Computed values

intermetallic SrGa6 (P4/mmm) by PBEsol → density of states within about 0.4 eV of the Fermi energy 0.300 states/eV per atom
Ta4W3 (R-3m), Hf substituting for Ta (next to 4 Ta and 4 W), 1 in 16 by AM05 (remark: doubtful: it includes the strain energy of another functional's geometry) → substitution energy E_sub 0.59 eV